Simulation summary

r2SCAN ΔSCF predicts that a Pt atom (bonded to 9 Pt at 2.77 to 3.06 Å and 2 Hf at 2.88 to 3.15 Å; 2.9 Å from the defect's centre; 0.3 Å outside the electrode's outer plane) at H on O's site (1.9 Å into the amorphous HfO2 from the electrode's outer plane) in a stack of amorphous HfO2 between Pt(111) electrodes (remark: atoms' shifts narrowly missed their lab check; one small model of the interface; the stack has a lower, rebuilt form; includes a wider rearrangement of the stack; atoms move off their sites) has a Pt 4f chemical shift relative to the same atom in the absence of the defect of -0.21 eV.